First-principles data

Crystal	Symmetry	Method	E_f [eV atom⁻¹]
Na2(NO2)(NO3)	#5	DFT (PBEsol)	-0.98